Simulation summary

When cubic Cu<sub>4</sub>As<sub>6</sub>N<sub>12</sub>O (space group I-43m) (under 12 GPa) is calculated with DFT-HSE06, the largest on-site spin moment is 0.551 μB.
We ran TASK on Na2Li2IrO4 (space group C2/m) and found that its largest on-site spin moment is 0.641 μB.
We ran PBE+U on monoclinic V<sub>3</sub>WP<sub>4</sub>O<sub>20</sub> (space group P2) and found that its largest on-site spin moment is 0.610 μB.
When trigonal barium manganese fluoride (BaMn<sub>2</sub>F<sub>6</sub>) (space group P-31m) (at the lattice parameters of SrMn<sub>2</sub>F<sub>6</sub>) is calculated with DFT-PBEsol, the largest on-site spin moment is 4.537 μB, the MCA energy (positive for easy-axis anisotropy) is 0.005 meV/atom, the uniaxial magnetocrystalline anisotropy constant K<sub>u</sub> (positive for easy axis) is 0.051 MJ/m³ and the μ<sub>orb</sub> of the most magnetic element is 0.000 μB.
When tetragonal GdAgOSe (space group P4/nmm) (at the lattice parameters of LaAgOSe) is calculated with DFT-r2SCAN, the largest on-site spin moment is 6.755 μB.
We ran TASK on rhombohedral Mn<sub>3</sub>TeO<sub>6</sub> (manganese orthotellurate) (space group R-3) and found that its largest on-site spin moment is 4.630 μB and its median photon energy of the optical transitions is 10.35 eV.
When rhombohedral rubidium cerium sulfide (RbCeS<sub>2</sub>) (space group R-3m) (sheared by +2.25% between the [11-20] and [0001] axes) is calculated with DFT-r2SCAN, the largest on-site spin moment is 0.990 μB, the E<sub>strained</sub> − E<sub>unstrained</sub> is 1.084 meV/atom and the shear stress τ is 0.525 GPa.
We ran TASK on rhombohedral lithium osmium bismuth oxide (LiOsBi<sub>2</sub>O<sub>6</sub>) (space group R3) and found that its largest on-site spin moment is 2.251 μB.
When monoclinic sodium osmium ruthenium fluoride (Na<sub>2</sub>OsRuF<sub>12</sub>) (space group C2) is calculated with DFT-PBEsol (remark: doubtful: the run may have ended in a false, metastable or unconverged electronic or spin state), the largest on-site spin moment is 0.000 μB.
When monoclinic rubidium iridium oxide (Rb<sub>4</sub>IrO<sub>4</sub>) (space group C2/m) is calculated with vdW-DF-cx, the largest on-site spin moment is 1.541 μB.
We ran DFT-r2SCAN on La2Mn2O5 (space group Pbam) and found that its largest on-site spin moment is 3.859 μB.
We ran HSEsol on CaCoS2O8 (space group C2/m) (spins parallel) and found that its largest on-site spin moment is 2.745 μB.